Simulation summary

cubic Au1 Cu1 (Pm3̄m, #221), (110) facet, d_slab = 10.8 Å by PBEsol => surface energy 1.28 J/m²
tetragonal Ga1 Ge1 Mn1 (I4/mmm, #139), (001) facet, d_slab = 23.0 Å by HSE06 => calculated band gap 0.00 eV
rhombohedral Ba2 F1 N1 (R3̄m, #166), (101̄0) facet, d_slab = 5.7 Å by r2SCAN+D3(BJ) => work function 1.92 eV
rhombohedral Ge4 Pd2 Pt1 (R3̄m, #166), (112̄0) facet, d_slab = 9.8 Å by r2SCAN => surface energy 0.98 J/m²
tetragonal Al3 Ga1 Ni4 Y8 (I4/mmm, #139) by PBEsol => volume 20.6 Å³ per atom
cubic Sc7 Y1 (Fm3̄m, #225), neutral V_Sc (next to 10 Sc and 2 Y), supercell size: 32 atoms, chemical potential limit: Y-rich by MACE-MPA-0 (machine-learned potential) => formation energy 1.72 eV
tetragonal Ge1 Ti1 Y1 (I4/mmm, #139), (100) facet, d_slab = 6.0 Å by r2SCAN+rVV10 => density of states within about 0.2 eV of the Fermi level 0.579 states/eV per atom, spin polarisation near the Fermi level 0.21 %, largest spin moment on one atom 1.589 μB
cubic Ru2 V1 Zn1 (Fm3̄m, #225), (110) facet, d_slab = 4.2 Å by r2SCAN+SOC => density of states within about 0.2 eV of the Fermi level 1.078 states/eV per atom
rhombohedral As1 Sc2 Te1 (R3̄m, #166) by LDA => density of states within about 0.4 eV of the Fermi level 0.473 states/eV per atom
hexagonal Hf1 Po1 (P6₃/mmc, #194), (101̄0) facet, d_slab = 6.4 Å by r2SCAN => ionization energy 3.75 eV
CsAcTe2 (R-3m), Sb substituting for Te, 12.5% Sb by HISS => net spin moment of the cell 1 μB, largest spin moment on one atom 0.591 μB
tetragonal Co1 Ga1 Ge1 (P4/nmm, #129), (100) facet, d_slab = 7.8 Å by SevenNet-l3i5 (machine-learned potential) => surface energy 0.78 J/m²
tetragonal Ni2 Si3 V1 (P4̄m2, #115) by LDA => density of states within about 0.4 eV of the Fermi level 0.663 states/eV per atom
triclinic Ni2 Se1 Te2 (P1̄, #2), (001) facet, d_slab = 14.9 Å by SevenNet-0 (machine-learned potential) => surface energy 0.09 J/m²
hexagonal As1 K1 Rb2 (P6₃/mmc, #194), Si_As, on 1 of 8 sublattice sites by r2SCAN => substitution energy 2.95 eV
FrZnBi (P-6m2), (11-20) surface, 11.7 Å film by PBEsol => surface energy 0.29 J/m²
tetragonal Al1 Ba1 Ge1 Zn2 (I4mm, #107), (100) facet, d_slab = 8.9 Å by PBEsol => density of states within about 0.2 eV of the Fermi level 0.470 states/eV per atom
Zr2CoZn (P4/mmm), Mg substituting for Zn, 1 in 8 by r2SCAN => substitution energy 1.03 eV
orthorhombic Ca8 In1 Mg2 (Imm2, #44), (100) facet, d_slab = 8.2 Å by r2SCAN => surface energy 0.56 J/m²
monoclinic Pb2 S2 Se2 Sn1 Zn1 (P2₁/m, #11) by PBEsol => formation energy -0.48 eV per atom
orthorhombic Bi1 Cs1 Rb1 Tl1 (Imm2, #44) by HSE06 (remark: doubtful: it includes the strain energy of another functional's geometry) => formation energy -0.32 eV per atom
CdHg3S4 (Pm-3m) by PBEsol => density of states within about 0.4 eV of the Fermi level 0.325 states/eV per atom
tetragonal Ag5 Rh4 (I4/mmm, #139) by r2SCAN+rVV10 => density of states within about 0.4 eV of the Fermi level 1.174 states/eV per atom
KRhSe2 (P-3m1) by HISS+SOC => electron effective mass 0.36 electron masses